Computed values

Ta4CN (space group P-3, no. 147) by DFT-PBE (remark: doubtful: it includes the strain energy of another functional's geometry) => ΔEf -0.8 eV per atom